| Formula | Space group | Functional | Formation enthalpy [eV per atom] |
|---|---|---|---|
| NaPuW2O8 | No. 82 | DFT (r2SCAN) | -2.66 |
| KAc(CN2)2 | No. 97 | DFT (r2SCAN) | -0.82 |
| CePSe | No. 12 | DFT (r2SCAN) | -1.71 |
| Ti6IrSb | Pm-3 | DFT (r2SCAN) | -0.51 |
| Ba6Co6O16F | No. 8 | r2SCAN+U | -2.07 |
| K3AgNp2Se6 | C2/m | r2SCAN+rVV10 | -1.43 |
| Mg8Pd2Sn | No. 44 | DFT (r2SCAN) | -0.32 |
| Fe2Pd5Al | No. 55 | DFT (r2SCAN) | -0.38 |